Q: What does LDA give for monoclinic ZnMgSi₂N₄ (space group P2₁) (under uniaxial strain of -1.5% in the [001] direction)?
A: The conduction-band effective mass is 0.36 m_0.

Task: estimate the PBE result for trigonal V₂Tl₄O₇ (space group P3̄m1) (remark: doubtful).
Answer: conduction-band effective mass 1.32 m_0

Q: What does vdW-DF-C09 give for orthorhombic Ta₂O₅ (space group Pmm2) (under uniaxial strain of +1% in the [001] direction)?
A: The conduction-band effective mass is 0.56 m_0.

Task: estimate the PBE result for orthorhombic AgLiH₂O₂ (space group Pma2) (pressurized to 6 GPa).
Answer: conduction-band effective mass 0.62 m_0

Q: What does WC give for InP?
A: The conduction-band effective mass is 0.04 m_0.
Measurements on InP (F-43m) find an electron mass of 0.077 m_e (conductivity).

Q: What does optB88-vdW give for W2Mo2SSe7 (space group P3m1) (-2.4% biaxial strain in the (0001) plane, other dimensions held)?
A: The conduction-band effective mass is 0.54 m_0.

Task: estimate the LDA result for CaMgBiF (space group P4/nmm).
Answer: conduction-band effective mass 0.24 m_0

Q: What does LDA give for orthorhombic BaCsBr₃ (space group Pnma)?
A: The conduction-band effective mass is 0.34 m_0.

Q: What does PBEsol give for orthorhombic Hf₂BiKO₆ (space group Amm2)?
A: The conduction-band effective mass is 1.07 m_0.

Task: estimate the PBE result for rhombohedral LuGaO₃ (space group R3̄).
Answer: conduction-band effective mass 0.33 m_0

Task: estimate the PBE+D3(BJ) result for trigonal Zn₃SSeTe (space group P3m1).
Answer: conduction-band effective mass 0.11 m_0

Q: What does AM05 give for rhombohedral Li₂SbBiO₆ (space group R3)?
A: The conduction-band effective mass is 0.44 m_0.

Q: What does PBE+D3 give for tetragonal Pb₂Cs₂Cl₃Br₃ (space group P4̄m2) (pressurized to 4 GPa)?
A: The conduction-band effective mass is 0.26 m_0.

Q: What does r2SCAN give for orthorhombic Al₄PAs₃ (space group Pmm2) (-0.8% biaxial strain parallel to (001))?
A: The conduction-band effective mass is 0.30 m_0.

Q: What does PBE give for orthorhombic SnSO₅ (space group Pnma)?
A: The conduction-band effective mass is 0.31 m_0.

Q: What does rev-vdW-DF2 give for orthorhombic InBN₂ (space group Amm2)?
A: The conduction-band effective mass is 0.21 m_0.

Task: estimate the PBE result for monoclinic TaScCl₈ (space group P2) (under +2.25% shear between [010] and [100]).
Answer: conduction-band effective mass 2.75 m_0

Task: estimate the LDA result for tetragonal ScInN₂ (space group I4̄2d).
Answer: conduction-band effective mass 0.46 m_0

Task: estimate the PBE result for rhombohedral Sc₂GaLaO₆ (space group R3) (-1.2% biaxial strain parallel to (101̄0)) (remark: doubtful).
Answer: conduction-band effective mass 3.09 m_0

Q: What does PBEsol give for Ge5Si3 (space group P3m1) (remark: doubtful: the gap is so narrow that the bands may be inverted)?
A: The conduction-band effective mass is 0.06 m_0.

Q: What does PBEsol give for monoclinic Al₃GaN₄ (space group Cm) (-1.5% biaxial (001) strain at constant perpendicular cell length)?
A: The conduction-band effective mass is 0.28 m_0.

Task: estimate the PBEsol result for rhombohedral GeSi₄ (space group R3m) (under uniaxial strain of +1.5% in the [112̄0] direction) (remark: doubtful: the gap is so narrow that the bands may be inverted).
Answer: conduction-band effective mass 0.28 m_0

Task: estimate the PBE result for trigonal YLa₅O₉ (space group P3m1) (under +6.75% shear between [0001] and [11̄00]) (remark: doubtful).
Answer: conduction-band effective mass 1.88 m_0

Task: estimate the PBEsol result for trigonal ZnHgS₂ (space group P3m1) (-1% biaxial strain parallel to (112̄0)).
Answer: conduction-band effective mass 0.07 m_0

Task: estimate the LDA result for tetragonal CdGeO₂ (space group P4mm).
Answer: conduction-band effective mass 0.43 m_0

Task: estimate the PBEsol result for BaSrHfTiO6 (space group Pmm2).
Answer: conduction-band effective mass 0.63 m_0

Q: What does PBE give for MgHfTa2O8 (space group C2) (remark: doubtful)?
A: The conduction-band effective mass is 1.28 m_0.

Q: What does GLLB-SC give for Sc3Y2Al3N8 (space group Cm) (-2.4% biaxial strain in the (010) plane)?
A: The conduction-band effective mass is 0.48 m_0.

Q: What does r2SCAN give for Zn5Hg2SeTe6 (space group Imm2)?
A: The conduction-band effective mass is 0.08 m_0.

Q: What does PW91 give for rhombohedral HfBi₂PbO₆ (space group R3) (constrained to the PbBi₂TiO₆ lattice) (remark: doubtful)?
A: The conduction-band effective mass is 0.96 m_0.

Task: estimate the GFN1-xTB (tight binding) result for orthorhombic MoW₃Se₈ (space group Pmm2).
Answer: conduction-band effective mass 0.68 m_0

Task: estimate the WC result for hexagonal SnSiC₂ (space group P6₃mc).
Answer: conduction-band effective mass 0.30 m_0